NH₂NH adsorbed on Mo(110) with a precoverage of 1.8 CH₂CHCHCH₂ nm⁻² (supercell area of 1.12 nm²) was studied in rev-vdW-DF2 (remark: the layer has a lower arrangement that the search missed), where its shortest adsorbate-to-substrate N–Mo bond distance equals 2.14 Å, its internal N-H bond length of the adsorbate equals 1.03 Å and its N-N bond length of the adsorbed species equals 1.46 Å.

Niᵢ in sapphire (Al₂O₃) (spin state with total moment 0 μB for defect charge 0 and 1 μB for defect charge -1) was studied in r²SCAN + one-dimensional multiphonon theory with HSE06 coupling (remark: one charge is never the lowest (negative U); from an extrapolated curve; such values missed their lab check badly, and real capture can be far faster), where its direct multiphonon electron capture cross-section at 300 K, charge state 0 equals 1e-18 cm².

Within r²SCAN+rVV10, the reaction O-H* + AlEt3 → O-AlEt2* + C2H6 (first ligand exchange) on amorphous InGaZnO₄ with a surface OH density of 6.9 nm⁻² (cell area 1.16 nm²) (remark: one patch of a glass that a learned potential made) is found to have a saddle-point distance R(H···C) of the bond formed in the reaction of 1.43 Å, a saddle-point distance R(Al···O) of the bond formed in the reaction of 2.81 Å, a TS bond length of the scissile O-H bond of 1.21 Å, a TS bond length of the scissile Al-C bond of 2.14 Å and a lower limit on ν_i of the TS imaginary mode of 921 cm^-1.

Zn diffusing by the vacancy mechanism in HfB₂ [No. 191] (replacing hafnium, with a hafnium-site vacancy as its partner) was studied in r2SCAN meta-GGA (remark: this method missed its lab check; may not be converged with the cell's size; an upper bound), where its activation energy of diffusion at a fixed vacancy concentration equals 5.10 eV.

Within HSE06 on r²SCAN geometries, bulk Ge (Fd-3m) containing Mn_Ge defects at a site fraction of 1.56% (6.8×10²⁰ cm⁻³) (periodically doped with neutral impurities, r2SCAN cell parameters from before doping, excluding SOC, CB edge read at the L point) (remark: not checked against measurements; unreliable, as the coarse k-mesh may polarize the carriers falsely; its carriers are neither clearly free nor bound) is found to have a difference in conduction band edge energy between spin channels (minority minus majority) of -0.016 eV.

W substituting for Ni at the Σ5 (310)[001] symmetric tilt grain boundary in CsCl-type NiAl (substituting on the most compressed Ni site, one solute atom per 0.78 nm²) was studied in r2SCAN meta-GGA (remark: not checked against measurements), where its energy of the segregated solute minus that of the solute on a substitutional site in bulk NiAl equals -0.08 eV.

Within ωB97M-V/SMD//B3LYP-D4, the aqueous cleavage of the Si-O bond of Si(OSiH3)3-OSiH3 (a cluster model of SiO2) by HF with H3PO4 (3 further explicit waters, etchant at 1 mol/L, its parts already together, associative path) (remark: this method missed its lab check) is found to have a ΔG‡(25 °C, largest rise from reactants or any earlier minimum) of 70.3 kJ mol⁻¹ and a log10(k_Eyring/s⁻¹) per bond at 25 °C with 1 mol/L pre-associated etchant of 0.5.

Sc_Al-Zr_Al in AlN (charge -1, spin 1, about Cs symmetry, nucleus: N with 2 Al at 1.80 Å, 1 Zr at 2.09 Å and 1 Sc at 2.12 Å, 2.09 Å from the atom with the most spin) was studied in r²SCAN on HSE06 geometries, where its Voronoi atomic spin population ρ equals 0.089 electrons.